{"formula": "tetragonal thorium nitride bromide", "sg": "P4/nmm, No. 129", "xc": "r2SCAN+rVV10 shifted to the HSE06 gap", "onset of direct absorption at 1 per μm [eV]": 4.68, "calculated onset above band gap [eV]": 1.06, "onset of direct absorption at 10 per μm [eV]": 4.87, "direct absorption at 589 nm [per μm]": 0.00, "efficiency of an ideal solar cell 0.5 μm thick by direct absorption [%]": 0.0}
{"formula": "tetragonal Sr₂ZrO₂S₂", "sg": "I4/mmm, No. 139", "xc": "r2SCAN shifted to the HSE06 gap", "onset of direct absorption at 1 per μm [eV]": 3.50, "calculated onset above band gap [eV]": 0.00, "onset of direct absorption at 10 per μm [eV]": 3.95, "direct absorption at 589 nm [per μm]": 0.00, "efficiency of an ideal solar cell 0.5 μm thick by direct absorption [%]": 1.2}
{"formula": "orthorhombic Y₃BS₆", "sg": "Cmc2₁, No. 36", "xc": "r2SCAN shifted to the HSE06 gap", "onset of direct absorption at 1 per μm [eV]": 3.12, "calculated onset above band gap [eV]": 0.24, "onset of direct absorption at 10 per μm [eV]": 3.53, "direct absorption at 589 nm [per μm]": 0.00, "efficiency of an ideal solar cell 0.5 μm thick by direct absorption [%]": 3.6}
{"formula": "monoclinic Ca₂GdRuO₆", "sg": "Pc, No. 7", "xc": "r2SCAN shifted to the HSE06 gap", "onset of direct absorption at 1 per μm [eV]": 2.99, "calculated onset above band gap [eV]": 0.25, "onset of direct absorption at 10 per μm [eV]": 3.07, "direct absorption at 589 nm [per μm]": 0.00, "efficiency of an ideal solar cell 0.5 μm thick by direct absorption [%]": 4.3}
{"formula": "orthorhombic Sr₄V₂O₄(Se₂O₅)(SeO₃)₄", "sg": "Fdd2, No. 43", "xc": "r2SCAN shifted to the HSE06 gap", "onset of direct absorption at 1 per μm [eV]": 4.18, "calculated onset above band gap [eV]": 0.03, "onset of direct absorption at 10 per μm [eV]": 4.65, "direct absorption at 589 nm [per μm]": 0.00, "efficiency of an ideal solar cell 0.5 μm thick by direct absorption [%]": 0.0}
{"formula": "C6O10N10F2", "sg": "P21/c", "xc": "r2SCAN+rVV10 shifted to the HSE06 gap", "onset of direct absorption at 1 per μm [eV]": 4.38, "calculated onset above band gap [eV]": 0.48, "onset of direct absorption at 10 per μm [eV]": 4.43, "direct absorption at 589 nm [per μm]": 0.00, "efficiency of an ideal solar cell 0.5 μm thick by direct absorption [%]": 0.0}
{"formula": "orthorhombic ZnFeO(AsO₄)", "sg": "P2₁2₁2₁, No. 19", "xc": "r2SCAN+U shifted to the HSE06 gap", "onset of direct absorption at 1 per μm [eV]": 3.60, "calculated onset above band gap [eV]": 0.02, "onset of direct absorption at 10 per μm [eV]": 3.78, "direct absorption at 589 nm [per μm]": 0.00, "efficiency of an ideal solar cell 0.5 μm thick by direct absorption [%]": 0.8}
{"formula": "rhombohedral CsLaIn₂Cl₆", "sg": "R3, No. 146", "xc": "r2SCAN+rVV10 shifted to the HSE06 gap", "onset of direct absorption at 1 per μm [eV]": 4.40, "calculated onset above band gap [eV]": 0.14, "onset of direct absorption at 10 per μm [eV]": 4.58, "direct absorption at 589 nm [per μm]": 0.00, "efficiency of an ideal solar cell 0.5 μm thick by direct absorption [%]": 0.0}
{"formula": "monoclinic Na₄Li₅(BO₃)₃", "sg": "C2/c, No. 15", "xc": "r2SCAN shifted to the HSE06 gap", "onset of direct absorption at 1 per μm [eV]": 6.69, "calculated onset above band gap [eV]": 0.89, "onset of direct absorption at 10 per μm [eV]": 7.50, "direct absorption at 589 nm [per μm]": 0.00, "efficiency of an ideal solar cell 0.5 μm thick by direct absorption [%]": 0.0}
{"formula": "monoclinic C₁₀H₁₀CdCl₄N₂", "sg": "C2/c, No. 15", "xc": "r2SCAN+rVV10 shifted to the HSE06 gap", "onset of direct absorption at 1 per μm [eV]": 2.99, "calculated onset above band gap [eV]": 0.06, "onset of direct absorption at 10 per μm [eV]": 3.23, "direct absorption at 589 nm [per μm]": 0.00, "efficiency of an ideal solar cell 0.5 μm thick by direct absorption [%]": 4.5}
{"formula": "monoclinic AgSnO(PO₄)", "sg": "C2/c, No. 15", "xc": "r2SCAN shifted to the HSE06 gap", "onset of direct absorption at 1 per μm [eV]": 4.13, "calculated onset above band gap [eV]": 0.93, "onset of direct absorption at 10 per μm [eV]": 6.27, "direct absorption at 589 nm [per μm]": 0.00, "efficiency of an ideal solar cell 0.5 μm thick by direct absorption [%]": 0.5}
{"formula": "tetragonal In₂WO₆", "sg": "P4₂/mnm, No. 136", "xc": "r2SCAN shifted to the HSE06 gap", "onset of direct absorption at 1 per μm [eV]": 3.80, "calculated onset above band gap [eV]": 0.73, "onset of direct absorption at 10 per μm [eV]": 4.33, "direct absorption at 589 nm [per μm]": 0.00, "efficiency of an ideal solar cell 0.5 μm thick by direct absorption [%]": 0.4}
{"formula": "monoclinic RbTlGeOSeS", "sg": "C2/m, No. 12", "xc": "r2SCAN+rVV10 shifted to the HSE06 gap", "onset of direct absorption at 1 per μm [eV]": 2.97, "calculated onset above band gap [eV]": 0.15, "onset of direct absorption at 10 per μm [eV]": 3.63, "direct absorption at 589 nm [per μm]": 0.00, "efficiency of an ideal solar cell 0.5 μm thick by direct absorption [%]": 5.0}
{"formula": "K2Mn3V2O8(CO3)", "sg": "P63/m", "xc": "r2SCAN+U shifted to the HSE06 gap", "onset of direct absorption at 1 per μm [eV]": 3.35, "calculated onset above band gap [eV]": 0.01, "onset of direct absorption at 10 per μm [eV]": 3.74, "direct absorption at 589 nm [per μm]": 0.00, "efficiency of an ideal solar cell 0.5 μm thick by direct absorption [%]": 2.0}
{"formula": "Na4MgGe2S6", "sg": "C2", "xc": "r2SCAN shifted to the HSE06 gap", "onset of direct absorption at 1 per μm [eV]": 3.65, "calculated onset above band gap [eV]": 0.01, "onset of direct absorption at 10 per μm [eV]": 4.04, "direct absorption at 589 nm [per μm]": 0.00, "efficiency of an ideal solar cell 0.5 μm thick by direct absorption [%]": 0.7}
{"formula": "monoclinic Rb₂CePmS₄", "sg": "P2/m, No. 10", "xc": "r2SCAN+rVV10 shifted to the HSE06 gap", "remark": "4f levels left out", "onset of direct absorption at 1 per μm [eV]": 3.02, "calculated onset above band gap [eV]": 0.16, "onset of direct absorption at 10 per μm [eV]": 5.34, "direct absorption at 589 nm [per μm]": 0.00, "efficiency of an ideal solar cell 0.5 μm thick by direct absorption [%]": 3.7}
{"formula": "trigonal LiTlPtF₆", "sg": "P-31c, No. 163", "xc": "r2SCAN shifted to the HSE06 gap", "onset of direct absorption at 1 per μm [eV]": 4.18, "calculated onset above band gap [eV]": 0.04, "onset of direct absorption at 10 per μm [eV]": 4.29, "direct absorption at 589 nm [per μm]": 0.00, "efficiency of an ideal solar cell 0.5 μm thick by direct absorption [%]": 0.0}
{"formula": "monoclinic RbPaGeO₅", "sg": "C2/c, No. 15", "xc": "r2SCAN shifted to the HSE06 gap", "onset of direct absorption at 1 per μm [eV]": 5.59, "calculated onset above band gap [eV]": 0.37, "onset of direct absorption at 10 per μm [eV]": 5.90, "direct absorption at 589 nm [per μm]": 0.00, "efficiency of an ideal solar cell 0.5 μm thick by direct absorption [%]": 0.0}
{"formula": "tetragonal AgUF₆", "sg": "P4₂/mcm, No. 132", "xc": "r2SCAN+U shifted to the HSE06 gap", "onset of direct absorption at 1 per μm [eV]": 3.84, "calculated onset above band gap [eV]": 0.09, "onset of direct absorption at 10 per μm [eV]": 3.91, "direct absorption at 589 nm [per μm]": 0.00, "efficiency of an ideal solar cell 0.5 μm thick by direct absorption [%]": 0.2}
{"formula": "monoclinic SrCu(OH)₄·H₂O", "sg": "P2/c, No. 13", "xc": "r2SCAN shifted to the HSE06 gap", "onset of direct absorption at 1 per μm [eV]": 4.36, "calculated onset above band gap [eV]": 0.05, "onset of direct absorption at 10 per μm [eV]": 6.14, "direct absorption at 589 nm [per μm]": 0.00, "efficiency of an ideal solar cell 0.5 μm thick by direct absorption [%]": 0.0}
{"formula": "monoclinic RbTlMoO₄", "sg": "P2₁/m, No. 11", "xc": "r2SCAN shifted to the HSE06 gap", "onset of direct absorption at 1 per μm [eV]": 4.42, "calculated onset above band gap [eV]": 0.28, "onset of direct absorption at 10 per μm [eV]": 4.45, "direct absorption at 589 nm [per μm]": 0.00, "efficiency of an ideal solar cell 0.5 μm thick by direct absorption [%]": 0.0}
{"formula": "monoclinic TiGe₂O₆", "sg": "C2/c, No. 15", "xc": "r2SCAN shifted to the HSE06 gap", "onset of direct absorption at 1 per μm [eV]": 5.32, "calculated onset above band gap [eV]": 0.20, "onset of direct absorption at 10 per μm [eV]": 5.43, "direct absorption at 589 nm [per μm]": 0.00, "efficiency of an ideal solar cell 0.5 μm thick by direct absorption [%]": 0.0}
{"formula": "hexagonal potassium enneahydridorhenate", "sg": "P-62m, No. 189", "xc": "r2SCAN shifted to the HSE06 gap", "onset of direct absorption at 1 per μm [eV]": 6.54, "calculated onset above band gap [eV]": 0.09, "onset of direct absorption at 10 per μm [eV]": 6.66, "direct absorption at 589 nm [per μm]": 0.00, "efficiency of an ideal solar cell 0.5 μm thick by direct absorption [%]": 0.0}
{"formula": "monoclinic lithium yttrium iodide", "sg": "C2, No. 5", "xc": "r2SCAN+rVV10 shifted to the HSE06 gap", "onset of direct absorption at 1 per μm [eV]": 4.31, "calculated onset above band gap [eV]": 0.25, "onset of direct absorption at 10 per μm [eV]": 4.45, "direct absorption at 589 nm [per μm]": 0.00, "efficiency of an ideal solar cell 0.5 μm thick by direct absorption [%]": 0.0}
{"formula": "MgZrWO6", "sg": "P42nm", "xc": "r2SCAN shifted to the HSE06 gap", "onset of direct absorption at 1 per μm [eV]": 4.37, "calculated onset above band gap [eV]": 0.50, "onset of direct absorption at 10 per μm [eV]": 4.44, "direct absorption at 589 nm [per μm]": 0.00, "efficiency of an ideal solar cell 0.5 μm thick by direct absorption [%]": 0.0}
{"formula": "orthorhombic Na₂Au₂SeS", "sg": "Amm2, No. 38", "xc": "r2SCAN shifted to the HSE06 gap", "onset of direct absorption at 1 per μm [eV]": 3.26, "calculated onset above band gap [eV]": 0.43, "onset of direct absorption at 10 per μm [eV]": 3.62, "direct absorption at 589 nm [per μm]": 0.00, "efficiency of an ideal solar cell 0.5 μm thick by direct absorption [%]": 2.8}
{"formula": "SmTbNBr3", "sg": "C2/m", "xc": "r2SCAN+rVV10 shifted to the HSE06 gap", "remark": "4f levels left out", "onset of direct absorption at 1 per μm [eV]": 3.32, "calculated onset above band gap [eV]": 0.60, "onset of direct absorption at 10 per μm [eV]": 4.79, "direct absorption at 589 nm [per μm]": 0.00, "efficiency of an ideal solar cell 0.5 μm thick by direct absorption [%]": 1.5}
{"formula": "Mg3MnTe4", "sg": "Pmn21", "xc": "r2SCAN+rVV10 shifted to the HSE06 gap", "onset of direct absorption at 1 per μm [eV]": 3.37, "calculated onset above band gap [eV]": 0.08, "onset of direct absorption at 10 per μm [eV]": 3.76, "direct absorption at 589 nm [per μm]": 0.00, "efficiency of an ideal solar cell 0.5 μm thick by direct absorption [%]": 1.9}
{"formula": "trigonal Cs₃PbMn₂Cl₉", "sg": "P-3m1, No. 164", "xc": "r2SCAN+U+rVV10 shifted to the HSE06 gap", "onset of direct absorption at 1 per μm [eV]": 4.66, "calculated onset above band gap [eV]": 0.27, "onset of direct absorption at 10 per μm [eV]": 4.80, "direct absorption at 589 nm [per μm]": 0.00, "efficiency of an ideal solar cell 0.5 μm thick by direct absorption [%]": 0.0}
{"formula": "FrZnBr3", "sg": "C2/m", "xc": "r2SCAN+rVV10 shifted to the HSE06 gap", "onset of direct absorption at 1 per μm [eV]": 4.95, "calculated onset above band gap [eV]": 0.11, "onset of direct absorption at 10 per μm [eV]": 5.71, "direct absorption at 589 nm [per μm]": 0.00, "efficiency of an ideal solar cell 0.5 μm thick by direct absorption [%]": 0.0}
{"formula": "Ca2BiSbO6", "sg": "R-3", "xc": "r2SCAN shifted to the HSE06 gap", "onset of direct absorption at 1 per μm [eV]": 4.23, "calculated onset above band gap [eV]": 0.47, "onset of direct absorption at 10 per μm [eV]": 4.27, "direct absorption at 589 nm [per μm]": 0.00, "efficiency of an ideal solar cell 0.5 μm thick by direct absorption [%]": 0.0}
{"formula": "tetragonal silver gallium germanium sulfide", "sg": "I-4, No. 82", "xc": "r2SCAN shifted to the HSE06 gap", "onset of direct absorption at 1 per μm [eV]": 3.29, "calculated onset above band gap [eV]": 0.21, "onset of direct absorption at 10 per μm [eV]": 3.56, "direct absorption at 589 nm [per μm]": 0.00, "efficiency of an ideal solar cell 0.5 μm thick by direct absorption [%]": 2.2}